amorphous InGaZnO4 of low density (5.24 g/cm³), O atom (bonded to 1 In, 1 Ga and 1 Zn at 1.88 to 2.22 Å), defect-free, quenched sample 1
functional: r²SCAN with semicore states
remark: such values missed their lab check; a learned potential made the glass; the sign means little, as η is near 1
electric quadrupole coupling constant C_Q of the O-17 nucleus: -5.34 MHz

N2 adsorbed on Al/Co-terminated CoAl(110)
functional: r²SCAN+rVV10//rev-vdW-DF2
remark: the same calculation in rev-vdW-DF2 missed its lab check on binding energies; the slab's lower magnetic state isn't used
free energy of adsorption with harmonic vibrational contributions at 200 °C and 10 Pa: 0.06 eV
free energy of adsorption with harmonic vibrational contributions at 300 °C and 10 Pa: 0.29 eV
free energy of adsorption with harmonic vibrational contributions at 400 °C and 10 Pa: 0.51 eV

Si$_{3}$H$_{8}$(ads) → SiH$_{3}$SiH$_{2}$SiH$_{2}$(ads) + H(ads) on CoSi(100) with mixed Co/Si termination
functional: optB88-vdW//rev-vdW-DF2
remark: the same calculation in rev-vdW-DF2 missed its lab check; an adsorbate has partly split; it probably has a faster way to split; no saddle was found on the path
top of the proposed energy profile, referenced to the adsorbed reactant: 0.22 eV

CCHCHCC adsorbed on Al/Ni-terminated NiAl(110) precovered with 8.5 O per nm², 0.94 nm² cell
functional: rev-vdW-DF2
remark: this method missed its lab check on clean surfaces; the layer rearranges into a higher form than its reference, and a lower one may exist
ΔE$_{form}$ (ref. CH$_{4}$(g) and H$_{2}$(g)): 8.29 eV
ΔE$_{ads}$ relative to the clean surface (positive = weaker adsorption): 0.91 eV

amorphous SiO$_{2}$ slab bearing 4.1 OH per square nanometer of surface, band of the O-H stretch of hydrogen-bonded OH bonded to Si (the lower in wavenumber of 2 such; one mode per cell), in-plane cell area of 1.5 nm²
functional: rev-vdW-DF2
remark: one small patch, and a learned potential made the glass
average length of the stretching bonds: 0.991 Å

clean copper (111) surface, HfCl4 adsorbed on a full inhibitor layer of butylphosphonic acid (bound by BuPO3H2 → PC4H10O3* + ½ H2; 5.4 per nm²), A = 1.48 nm² per cell
functional: optB88-vdW//r²SCAN+rVV10
remark: not checked against measurements
molecular adsorption energy, E(surface + molecule) − E(surface) − E(molecule): -0.43 eV

polar orthorhombic (Pca21) HfO2 with La on 12.5% of the cation sites, Ti on 6.25% of the cation sites and compensating vacancies on 3.12% of the O sites, stress-free, one quasi-random Hf26La4Ti2O62 cell, uniform polarization reversal with the polar and spacer layers swapping roles
functional: HSE06 on r²SCAN+rVV10 geometries
remark: the polar phase is strongly distorted; the band's highest image may be no saddle
calculated bandgap (at the transition state): 4.88 eV

Σ3 (111)[1-10] symmetric tilt grain boundary in CsCl-type RhAl
functional: PBEsol
remark: not checked against measurements
grain boundary formation energy: 1.710 J/m2

amorphous mixed oxide of indium, gallium and zinc in the atomic proportions 3:2:1, In atom (bonded to 5 O; 3.11 Å from the defect) at interstitial H (charge -1; as a hydroxyl; nearest metals Ga at 2.4 Å, In at 2.8 Å, In at 2.9 Å, In at 3.1 Å and Ga at 3.1 Å)
functional: LAK on r²SCAN geometries
remark: such values missed their lab check, which had only other elements; a learned potential made the glass; metals trap two of the electrons, and in HSE06 such forms are almost never as stable as charge +1; includes a lasting rearrangement of the glass
nuclear quadrupole interaction constant C_Q(¹¹⁵In): -143 MHz

5-layer stack of BN in Ab Bc Cb Bc Ab stacking, atomic planes listed from the bottom, A/B/C for anions and a/b/c for cations
functional: r²SCAN+rVV10
remark: not checked against measurements
average electrostatic potential at the atoms of layer 5 relative to those of layer 4 (layers numbered from the bottom): -142.5 mV
interlayer charge transfer (electrons moving from layer 4 up to layer 5): 3.29 ×10¹² cm⁻²

a-In$_{2}$O$_{3}$:O_i, at a site where it rests at charge 0 as a peroxide ion, with O bonded to In at 2.13 Å, and O bonded to In at 2.11 Å, In at 2.17 Å, Fermi level at the conduction band minimum, against ½O2
functional: HISS
remark: a learned potential made the glass; not checked against measurements, and a related check on crystals missed; one site in one model
formation energy at charge 0: 0.73 eV

bare Si(100) p(2×2) surface with tilted dimers, Al atom (bonded to 2 C and Cl, and to Si of the surface) of intact adsorbed AlMe2Cl, coverage = 0.85/nm2
functional: PBEsol ΔSCF on r²SCAN+rVV10 geometries
remark: not checked against measurements; partly dissociated, with a bond stretched by over 18%; at best metastable, as a reacted form is lower
Al 2p3/2 core-level shift with respect to Al bound to 2 C and Cl in gaseous dimethylaluminum chloride: -2.46 eV

adsorbed CCHO on Ru(0001)
functional: RPBE//rev-vdW-DF2
remark: the same calculation in rev-vdW-DF2 missed its lab check
formation energy referenced to gas-phase CH$_{4}$, H$_{2}$O and H$_{2}$: 3.33 eV

the gas-phase reaction GeCl2(NCMe) → GeCl2 + MeCN, NCMe: acetonitrile
functional: a collision-limit estimate on r²SCAN-D4//PBE0-D3(BJ)
remark: not checked against measurements
maximum possible log10 k∞ at 200 °C, k∞ in s⁻¹: 11.2
maximum possible log10 k∞ at 300 °C, k∞ in s⁻¹: 12.1
maximum possible log10 k∞ at 400 °C, k∞ in s⁻¹: 12.8

AlN, P substitutional on Al, charge +1, spin 1/2, about Cs symmetry, nucleus: P with 4 N at 1.75 to 1.84 Å, part of the defect and with the most spin
functional: r²SCAN on HSE06 geometries
remark: this charge is never the stable one
site spin magnetisation (Voronoi-cell integration): 0.369 electrons

fluorite CaF$_{2}$, interstitial Zn
functional: HSE06
minimum Zn–F interatomic distance in charge state +2: 2.15 Å
minimum Zn–F interatomic distance in charge state 0: 2.50 Å
minimum Zn–F interatomic distance in charge state -2: 2.56 Å

bare monoclinic HfO2(-111), ordered monolayer of the carboxylic acid C7H6O2 (R-COOH → RCOO* + H*, R = phenyl, H* on a surface anion)
functional: r²SCAN+rVV10 on rev-vdW-DF2 geometries
remark: not checked against measurements; a small difference, which magnifies errors
energy change per molecule added on taking the packing density from 2.29 to 4.58 per nm² (negative if energy is released): -2.2 eV

β-Si$_{3}$N$_{4}$(0001) with 6.0 × 10¹⁴ NH$_{2}$/cm² and 6.0 × 10¹⁴ NH/cm², etch step (*N)2(*NH)Zr(NH2) + HCl(g) → (*N)2(*NH)ZrCl + NH3(g) (HCl replacing NH2; Zr in place of the reacting Si atom; the site also has a dative bond to *NH), simulation cell of 1.50 nm²
functional: HSE06-D3(BJ)//r²SCAN+rVV10 with a ωB97M-V cluster correction
remark: r2SCAN+rVV10 missed its lab check on barriers; a barrierless path may exist; a higher saddle may lie on the way; the saddle covers only a later part of the step; the saddle may be that of another motion
reaction barrier relative to the initial structure of the pathway: 0.42 eV
transition state energy E$_{TS}$ referenced to the free reactants: -1.61 eV
overall energy barrier (largest increase from any state to a subsequent one, including desorption): 0.55 eV

amorphous In-Zn oxide (In:Zn = 1:2), Zn atom (bonded to 3 O; 2.83 Å from the defect) at an O vacancy holding one H (charge -1; as H on metal; the missing O was bonded to 1 In and 3 Zn; nearest metals In at 1.9 Å, Zn at 1.9 Å, Zn at 2.3 Å, Zn at 2.4 Å and Zn at 3.6 Å)
functional: HSE06 on r²SCAN geometries
remark: such values missed their lab check; a learned potential made the glass; it may ionize in a larger cell; metals trap two of the electrons, and in HSE06 such forms are almost never as stable as charge +1
⁶⁷Zn quadrupolar coupling constant C_Q: 45.9 MHz

amorphous SiO$_{2}$ with an orthorhombic Hf$_{0.5}$Zr$_{0.5}$O$_{2}$(100) overlayer, O atom (bonded to 2 Si at 1.60 to 1.61 Å with an angle of 131°; 4.4 Å from the defect's centre; 2.0 Å into the amorphous SiO2 from the interface) at an O vacancy (charge +2; 0.7 Å into the amorphous SiO2 from the interface) in a stack
functional: HSE06 ΔSCF
remark: atoms' shifts narrowly missed their lab check; one small model of the interface; the alloy is an ordered stand-in; atoms move off their sites; includes this model's interface dipole; not converged with the cell's size
core-level O 1s binding-energy shift (relative to the mean line inside the orthorhombic Hf0.5Zr0.5O2 without the defect): 1.56 eV

wurtzite Al0.67Sc0.33N with B on 16.7% of the cation sites, (0001) film at +1% biaxial strain, one quasi-random Al24Sc16B8N48 cell, single domain
functional: r²SCAN+rVV10
remark: this method missed its lab check
effective thin-film piezoelectric coefficient d$_{33}$,f (substrate-clamped, along the surface normal): 14.40 pm/V

4H-SiC(000-1) with bilayer-height steps and H termination away from the reaction site, reaction PH3(g) → PH2* + H* (dissociative adsorption) at two neighbouring atoms of a step's edge (bare Si and bare Si), A = 2.62 nm² per surface cell
functional: r²SCAN+rVV10
remark: a structure isn't fully relaxed; its electronic state is in doubt
zero-point vibrational contribution to the energy of the activated complex, relative to the separated reactants: 0.05 eV
zero-point correction to E$_{ads}$ before reaction: 0.10 eV
zero-point vibrational energy (ZPVE) correction to the reaction energy of the product relative to the separated reactants: 0.10 eV

fourth transition state in the aqueous cleavage of the Si-C bond of Si(OH)F2-CH2SiH3 (a cluster model of SiC or SiCO) by HF2⁻, 3 further explicit waters, etchant at 1 mol/L, associative path; at this point: Si-C breaks and H transfer
functional: ωB97M-V/SMD//B3LYP-D4
Wiberg bond index of the Si–C bond to the leaving group: 0.35
intrinsic atomic orbital (IAO) charge on the Si center: 1.98 e
leaving C atom charge (IAO): -1.10 e

an isolated pair of neutral Ge and Pt atoms, lowest electronic state found, positive if the Pt end is positive
functional: scalar-relativistic r²SCAN
dipole moment function μ(R) at R = 0.35 Å: -0.12 D
dipole moment function μ(R) at R = 0.4 Å: 0.31 D
dipole moment function μ(R) at R = 0.45 Å: -2.84 D
dipole moment function μ(R) at R = 0.5 Å: -4.52 D
dipole moment function μ(R) at R = 0.6 Å: -3.62 D
dipole moment function μ(R) at R = 0.7 Å: -2.84 D